First-principles data

crystal	system	method	remark	log10 of the reverse rate constant in s⁻¹ (250 °C)	log10 of the reaction probability per collision (250 °C)
clean Cu(111)	reaction [C4H6O2]H* + RuO4 → [C4H6O2]ORuO2(OH)* at a full inhibitor layer of butanoic acid (bound by nPrCOOH → C4H7O2* + ½ H2; 6.1 per nm²), 1.48 nm² cell, gas at 10 Pa	transition-state theory on rev-vdW-DF2//r2SCAN+rVV10	not checked against measurements; an unconfirmed saddle; with estimated vibrations	-5.0	-10.6